Simulation summary

* O vacancy near the interface of SiO$_{2}$ on Si-strained Si$_{0.5}$Ge$_{0.5}$(001), 5.7 Å into the amorphous SiO2 from interface 1, total charge 0, reaction: Si-Si + HF → Si-F + H-Si: r²SCAN+rVV10 (remark: one path at one site in one model; not checked against measurements) TS energy referenced to the separated reactants, neutral site and gas-phase HF 1.02 eV, final-state energy, E$_{FS}$, with the bare neutral site and HF in the gas phase as the energy zero -2.71 eV